{"formula": "the reaction Al(MeCp)Cl* → Al(MeCp)* + Cl* on Al-terminated D023-ZrAl3(110)", "xc": "rev-vdW-DF2", "Al–Cl distance in the transition state, breaking bond [Å]": 3.25, "transition-state imaginary-mode wavenumber with immobile slab atoms, sign dropped [1/cm]": 42, "q_Bader(ads) at the TS [e]": -0.86, "ZPE correction to the forward barrier [eV]": -0.01}
{"formula": "elementary step AlClI* → AlI* + Cl* on the Al/Cu-terminated θ-CuAl2(101) surface", "xc": "rev-vdW-DF2", "remark": "the surface itself rearranges", "Al–Cl distance in the transition state, breaking bond [Å]": 2.89, "transition-state imaginary-mode wavenumber with immobile slab atoms, sign dropped [1/cm]": 51, "q_Bader(ads) at the TS [e]": -0.44, "ZPE correction to the forward barrier [eV]": -0.01}
{"formula": "Al(C2H5)Cl2* dissociation to Al(C2H5)Cl* + Cl* on the RuAl(110) surface exposing both Al and Ru", "xc": "rev-vdW-DF2", "remark": "the saddle is mainly another motion than the bond's breaking", "Al–Cl distance in the transition state, breaking bond [Å]": 2.31, "transition-state imaginary-mode wavenumber with immobile slab atoms, sign dropped [1/cm]": 21, "q_Bader(ads) at the TS [e]": -0.06, "ZPE correction to the forward barrier [eV]": 0.00}
{"formula": "Cl atom transfer from adsorbed AlClF to the Al-terminated Ni2Al3(10-11) surface, leaving AlF*", "xc": "rev-vdW-DF2", "Al–Cl distance in the transition state, breaking bond [Å]": 3.13, "transition-state imaginary-mode wavenumber with immobile slab atoms, sign dropped [1/cm]": 25, "ZPE correction to the forward barrier [eV]": -0.01}